At the HSE06 level, N$_2$Si (Pa-3) (+2.4% uniaxial strain along [001], other dimensions held) shows a computed bandgap energy of 6.7 eV.
According to LDA, Ru$_2$Te (P6$_3$/mmc) has a computed bandgap energy of 0.0 eV.
At the HSE06 level, ordered Ga$_{0.5}$Al$_{0.5}$P$_{0.5}$As$_{0.5}$ (Pmm2) shows a computed bandgap energy of 1.9 eV.
According to MS-PBEl, As$_5$Cu$_4$Y$_2$ (I4/mmm) (+1.6% uniaxial strain along [110]) has a computed bandgap energy of 0.0 eV.
According to r²SCAN, GaGeMo$_3$Nb$_3$ (R3) (on the lattice of Nb3Mo3SnGe) has a computed bandgap energy of 0.0 eV.
At the HSE06 level, Pb$_3$Rb$_2$Te$_5$ (C2/m) (on the lattice of Rb2Ge3Te5) shows a computed bandgap energy of 0.4 eV.
At the HSE06 level, Y3Co2In4 (P-6) shows a computed bandgap energy of 0.0 eV.
According to r²SCAN, Au$_7$In$_2$Ni$_2$ (Immm) has a computed bandgap energy of 0.0 eV.
At the mBEEF level, OV$_2$ (P-3m1) (on the lattice of Ti2O) shows a computed bandgap energy of 0.0 eV.
At the PBEsol+SOC level, Al$_2$B$_3$In$_3$P$_8$ (P222) shows a computed bandgap energy of 0.5 eV.
According to B3LYP, Mg2SnCdSe4 (C2/m) (+1.5% biaxial strain in the (010) plane) has a computed bandgap energy of 1.2 eV.
According to r²SCAN, Cu$_2$Pd$_3$ (R-3m) (on the lattice of Ni3Cu2) has a computed bandgap energy of 0.0 eV.